crystal & symmetry & system & functional & remark & result \\
\hline
α-cristobalite SiO$_2$(101) slab with single (Q3) silanols at a coverage of 4.9 nm⁻² & - & C atom (in C6H19GaN3; bonded to 3 H and N; C-N 1.48 Å; one of 2 alike) of reacted Ga(NMe2)3 (turned into C6H19GaN3 (with H from the slab, on O)), 0.61 nm⁻² coverage & r2SCAN ΔSCF on r2SCAN+rVV10 geometries & not checked against measurements; other products may be lower & core-level C 1s binding-energy shift (relative to C bonded to 3 H and N in gaseous Ga(NMe2)3) 0.86 eV; initial-state part of the C 1s shift (relative to C bonded to 3 H and N in gaseous Ga(NMe2)3) 1.50 eV; final-state (screening) part of the C 1s shift (relative to C bonded to 3 H and N in gaseous Ga(NMe2)3) -0.64 eV \\
pristine p(2×2)-reconstructed Si(100) with buckled dimers & - & C atom (bonded to 3 H and C; C-C 1.53 Å; one of 2 alike) of intact adsorbed AlEt3, 0.85 nm⁻² coverage & r2SCAN ΔSCF on r2SCAN+rVV10 geometries & not checked against measurements; at best metastable, as a reacted form is lower & C 1s core-level shift with respect to C bound to 3 H and one C in gas-phase triethylaluminum -1.39 eV; initial-state part of the C 1s shift (relative to C bonded to 3 H and C in gaseous AlEt3) 0.37 eV; final-state (screening) part of the C 1s shift (relative to C bonded to 3 H and C in gaseous AlEt3) -1.76 eV \\
Si0.5Ge0.5(100)-(2×1), with one H on each dimer atom & - & C atom (in C5H9N2, which has no bond to the surface; bonded to H, C and N; one of 2 alike) of reacted 1,3-dimethylimidazol-2-ylidene (turned into C5H9N2 (with H from the slab, with no bond to the surface)), coverage 0.82 per nm² & PBEsol ΔSCF on r2SCAN+rVV10 geometries & not checked against measurements; one random arrangement of the alloy; other products may be lower & core-level C 1s binding-energy shift (relative to C bonded to H, C and N in gaseous IMe) -0.64 eV \\
bare cubic TaN(100), distorted & - & C atom (bonded to N and 2 C) of intact adsorbed aniline, coverage 0.65 per nm² & r2SCAN ΔSCF on r2SCAN+rVV10 geometries & not checked against measurements; the thin slab distorts; the surface is metastable, as it has a lower form; the slab is probably too thin, so it may be 0.4 eV off & core-level C 1s binding-energy shift (relative to C bonded to N and 2 C in gaseous aniline, after adding the adsorbate-free surface's work function) -2.37 eV; initial-state part of the C 1s shift (relative to C bonded to N and 2 C in gaseous aniline, after adding the adsorbate-free surface's work function) 0.93 eV; final-state (screening) part of the C 1s shift (relative to C bonded to N and 2 C in gaseous aniline, after adding the adsorbate-free surface's work function) -3.30 eV \\
bare NiSi(010), in the setting Pnma, whose b is the shortest axis & - & C atom (in C2H5; bonded to 2 H and C, and to Si of the surface; one of 2 alike) of reacted GaEt3 (split into C2H5Ga (on Ni) and 2 × C2H5 (on Si)), coverage 0.89 per nm² & RPBE ΔSCF on r2SCAN+rVV10 geometries & not checked against measurements; the thin slab distorts; the surface is metastable, as it has a lower form; other products may be lower & core-level C 1s binding-energy shift (relative to C bonded to 2 H, C and Ga in gaseous GaEt3, after adding the adsorbate-free surface's work function) -1.13 eV \\
TiN(111), with a full layer of O in the places of the next N, and H on one O in three & - & C atom (in C4H8O; bonded to H, C and O, and to O of the surface) of reacted butanal (turned into C4H9O2 (with OH from the slab, on Ti)), coverage 1.08 per nm² & PBEsol ΔSCF on r2SCAN+rVV10 geometries & not checked against measurements; an idealized termination; other products may be lower & core-level C 1s binding-energy shift (relative to C bonded to H, O and C in gaseous butanal, after adding the adsorbate-free surface's work function) -2.57 eV \\
pristine RuAl (110) facet & - & C atom (bonded to 2 H and 2 C; C-C 1.50 to 1.52 Å) of intact adsorbed Ru(EtCp)2, 1.00 nm⁻² coverage & PBEsol ΔSCF on r2SCAN+rVV10 geometries & not checked against measurements; partly dissociated, with a bond stretched by over 18%; at best metastable, as a reacted form is lower & core-level C 1s binding-energy shift (relative to C bonded to 2 H and 2 C in gaseous Ru(EtCp)2, after adding the adsorbate-free surface's work function) -0.56 eV \\
amorphous InGaZnO4 with 6.9 OH per nm² & - & C atom (in C4H10Al; bonded to 3 H and C; C-C 1.54 Å) of reacted AlEt3 (split into C4H10Al (on O) and C2H5 (on Ga)), coverage 0.86 per nm² & r2SCAN ΔSCF on r2SCAN+rVV10 geometries & not checked against measurements; one small patch, and a learned potential made the glass; the surface is metastable, as it has a lower form; other products may be lower & C 1s core-level shift with respect to C bound to 3 H and one C in gas-phase triethylaluminum -0.46 eV; initial-state part of the C 1s shift (relative to C bonded to 3 H and C in gaseous AlEt3) 0.76 eV; final-state (screening) part of the C 1s shift (relative to C bonded to 3 H and C in gaseous AlEt3) -1.22 eV \\
SiO2 on the polar faces of 4H-SiC (model 4) & - & C atom (bonded to 1 F at 1.39 Å and 3 C at 1.63 Å; bonded to the added F; 0.9 Å into the 4H-SiC from the interface at the Si face (0001) of 4H-SiC) at a C dangling bond (backed by three C, a C on a Si site of the top layer) with added F (charge 0; 0.2 Å into the 4H-SiC from the interface at the Si face (0001) of 4H-SiC) in a stack & r2SCAN ΔSCF on HSE06 geometries & atoms' shifts narrowly missed their lab check; one small model of the interface & change in the same atom's C 1s binding energy on introducing the defect 2.11 eV \\
hydroxyl-covered monoclinic HfO$_2$(-111) with OH densities of 2.3 nm⁻² (terminal) and 2.3 nm⁻² (bridging) & - & C atom (bonded to 3 H and C) of intact adsorbed EtSH, 0.76 nm⁻² coverage & HSE06 ΔSCF on r2SCAN+rVV10 geometries & not checked against measurements & C 1s BE shift referenced to C with 3 H and one C as bonded neighbours in ethanethiol vapour -0.70 eV \\
am-Al$_2$O$_3$ with a surface F concentration of 7.2 at./nm² & - & C atom (bonded to 3 H and Si; one of 3 alike) of intact adsorbed SiMe3(NMe2), 0.90 nm⁻² coverage & HSE06 ΔSCF on r2SCAN+rVV10 geometries & not checked against measurements; one small patch, and a learned potential made the glass; the surface is metastable, as it has a lower form; a bond of the surface opens & ΔE$_B$(C 1s) relative to C bound to one Si and 3 H in gaseous (CH3)3SiN(CH3)2 1.00 eV \\
clean W(110) & - & C atom (in CH3; bonded to 3 H, and to 3 W of the surface; one of 2 alike) of reacted GaMe3 (split into CH3Ga (on W) and 2 × CH3 (on W)), 0.88 nm⁻² coverage & r2SCAN ΔSCF on r2SCAN+rVV10 geometries & not checked against measurements; other products may be lower & shift in carbon 1s binding energy from that of carbon bonded to 3 H and Ga in trimethylgallium vapour, on adding the work function of the surface without the adsorbate -0.29 eV; initial-state part of the C 1s shift (relative to C bonded to 3 H and Ga in gaseous GaMe3, after adding the adsorbate-free surface's work function) 2.78 eV; final-state (screening) part of the C 1s shift (relative to C bonded to 3 H and Ga in gaseous GaMe3, after adding the adsorbate-free surface's work function) -3.07 eV \\
(110) surface of molybdenum with a 2×1 superstructure of oxygen in threefold hollows at half-monolayer coverage & - & C atom (bonded to O and 2 C, and to Mo of the surface) of intact adsorbed hexafluoroacetylacetone (enol), 0.89 nm⁻² coverage & RPBE ΔSCF on r2SCAN+rVV10 geometries & not checked against measurements; at best metastable, as a reacted form is lower & core-level C 1s binding-energy shift (relative to C bonded to O and 2 C in gaseous Hhfac, 1.31, 1.36 and 1.52 Å from its heavy neighbours, after adding the adsorbate-free surface's work function) -3.37 eV \\
clean Ru(0001) & - & C atom (bonded to 3 H and C) of intact adsorbed butanal, 0.99 nm⁻² coverage & r2SCAN ΔSCF on r2SCAN+rVV10 geometries & not checked against measurements; the hole is probably overscreened in this small cell; a charge-transfer final state, so the main line may lie higher & core-level C 1s binding-energy shift (relative to C bonded to 3 H and C in gaseous butanal, after adding the adsorbate-free surface's work function) -0.81 eV; final-state (screening) part of the C 1s shift (relative to C bonded to 3 H and C in gaseous butanal, after adding the adsorbate-free surface's work function) -1.72 eV \\
bare CoSi$_2$(111) slab whose topmost trilayer is Si–Co–Si & - & C atom (bonded to H and 2 C; one of 5 alike) of intact adsorbed MgCp2, 0.91 nm⁻² coverage & RPBE ΔSCF on r2SCAN+rVV10 geometries & not checked against measurements; partly dissociated, with a bond stretched by over 18% & core-level C 1s binding-energy shift (relative to C bonded to H, 2 C and Mg in gaseous MgCp2, after adding the adsorbate-free surface's work function) -0.76 eV \\
clean Co(0001) & - & C atom (in C3H7ClSi; bonded to 3 H and C) of reacted Si(nPr)Cl3 (split into C3H7ClSi (on Co) and 2 × Cl (on Co)), 1.19 nm⁻² coverage & RPBE ΔSCF on r2SCAN+rVV10 geometries & not checked against measurements; other products may be lower; the hole is probably overscreened in this small cell; a charge-transfer final state, so the main line may lie higher & core-level C 1s binding-energy shift (relative to C bonded to 3 H and C in gaseous Si(nPr)Cl3, after adding the adsorbate-free surface's work function) -0.68 eV \\
bare NiAl(110) & - & C atom (in C5MoO5; bonded to O and Mo; one of 5 alike) of reacted Mo(CO)6 (split into C5MoO5 (on Al and Ni) and CO (on Ni)), coverage 1.08 per nm² & r2SCAN ΔSCF on r2SCAN+rVV10 geometries & not checked against measurements; other products may be lower & C 1s core-level shift (work function of the adsorbate-free surface added) with respect to C bound to O and Mo in gaseous molybdenum hexacarbonyl -2.46 eV; initial-state part of the C 1s shift (relative to C bonded to O and Mo in gaseous hexacarbonylmolybdenum, after adding the adsorbate-free surface's work function) 0.05 eV; final-state (screening) part of the C 1s shift (relative to C bonded to O and Mo in gaseous hexacarbonylmolybdenum, after adding the adsorbate-free surface's work function) -2.51 eV \\
bare Pt(111) & - & C atom (in C5MoO5; bonded to O and Mo; one of 2 alike) of the adsorbed product of the step Mo(CO)6 → Mo(CO)5* + CO*, coverage 0.94 per nm² & PBEsol ΔSCF on r2SCAN+rVV10 geometries & not checked against measurements; the program warned about the relaxation's electronic state; the product may have lower forms & C 1s core-level shift (work function of the adsorbate-free surface added) with respect to C bound to O and Mo in gaseous molybdenum hexacarbonyl -1.87 eV \\
bare AlN(10-10) & - & C atom (bonded to H and 2 C; one of 5 alike) of intact adsorbed MgCp2, coverage 1.08 per nm² & PBEsol ΔSCF on r2SCAN+rVV10 geometries & not checked against measurements; partly dissociated, with a bond stretched by over 18% & chemical shift of the C 1s binding energy against C with H, 2 C and Mg neighbours in magnesocene vapour -0.54 eV \\
4H-SiC & - & O$_{\mathrm{C}}$–V$_{\mathrm{C}}$ center, 4H polytype, charge +2, on the C site with 4 Si at 1.89 Å and the C site with 4 Si at 1.88 to 1.90 Å, atom: C with 4 Si at 1.85 to 1.92 Å, 3.0 Å from the defect & PBEsol ΔSCF on r2SCAN geometries & such values missed their lab check & C 1s core-level shift relative to the same site in the perfect crystal 1.02 eV; C 1s core-level binding energy shift relative to the average over C sites in the perfect crystal 1.00 eV \\
clean Ir(111) & - & C atom (in C8H13Pt; bonded to 3 H and Pt; one of 2 alike) of the adsorbed product of the step Pt(MeCp)Me3 → Pt(MeCp)Me2* + Me*, 0.98 nm⁻² coverage & r2SCAN ΔSCF on r2SCAN+rVV10 geometries & not checked against measurements; the product may have lower forms & ΔE$_B$(C 1s) relative to C bound to 3 H and Pt in Pt(MeCp)Me3 vapor, vacuum-referenced by adding the adsorbate-free surface's work function -0.72 eV; initial-state part of the C 1s shift (relative to C bonded to 3 H and Pt in gaseous Pt(MeCp)Me3, after adding the adsorbate-free surface's work function) 1.58 eV; final-state (screening) part of the C 1s shift (relative to C bonded to 3 H and Pt in gaseous Pt(MeCp)Me3, after adding the adsorbate-free surface's work function) -2.30 eV \\
beta-Si3N4 & P63/m & C on Si's site next to interstitial H, charge +1, atom: C with 3 N at 1.37 to 1.41 Å, part of the defect & PBEsol ΔSCF on r2SCAN geometries & such values missed their lab check; less sure, as charge may have moved towards the hole & C 1s BE shift referenced to the carbon-on-silicon defect with charge 0 -0.17 eV \\
clean C54 TiSi$_2$(001) surface & - & C atom (bonded to H and 3 F) of intact adsorbed CHF3, 0.64 nm⁻² coverage & r2SCAN ΔSCF on r2SCAN+rVV10 geometries & not checked against measurements; the thin slab distorts; the surface is metastable, as it has a lower form & shift in carbon 1s binding energy, after addition of the substrate's work function before adsorption, from that of carbon bonded to H and 3 F in CHF$_3$ vapour -2.60 eV; initial-state part of the C 1s shift (relative to C bonded to H and 3 F in gaseous CHF3, after adding the adsorbate-free surface's work function) 0.56 eV; final-state (screening) part of the C 1s shift (relative to C bonded to H and 3 F in gaseous CHF3, after adding the adsorbate-free surface's work function) -3.16 eV \\
clean Cu(111) & - & C atom (bonded to H, 2 C and Hf; one of 5 alike) of intact adsorbed HfCp(NMe2)3, 0.67 nm⁻² coverage & r2SCAN ΔSCF on r2SCAN+rVV10 geometries & not checked against measurements; a charge-transfer final state, so the main line may lie higher & core-level C 1s binding-energy shift (relative to C bonded to H, 2 C and Hf in gaseous HfCp(NMe2)3, after adding the adsorbate-free surface's work function) 0.28 eV; final-state (screening) part of the C 1s shift (relative to C bonded to H, 2 C and Hf in gaseous HfCp(NMe2)3, after adding the adsorbate-free surface's work function) -1.52 eV \\